DFT results

Within r2SCAN + T-matrix and Boltzmann transport, V on Si's site in β-Si3N4 in P63/m (charge +1, no free-carrier scattering, averaged over directions) (remark: this method missed its lab check on dopants that give free carriers; the defect's scattering is probably a little low; this method makes the pure crystal's conductivity far too high) is found to have a lattice thermal conductivity at 300 K for a defect concentration of 1 × 10¹⁷ cm⁻³ of 205 W/(m·K), a phonon thermal conductivity at 300 K and a defect density of 1 × 10¹⁸ cm⁻³ of 203 W/(m·K), a lattice thermal conductivity κl (300 K, 1e19 defects/cm³) of 187 W/(m·K), a κL at 300 K with 1 × 10²⁰ defects/cm³ of 122 W/(m·K) and a lattice thermal conductivity at 300 K for a defect concentration of 1 × 10²¹ cm⁻³ of 50.9 W/(m·K).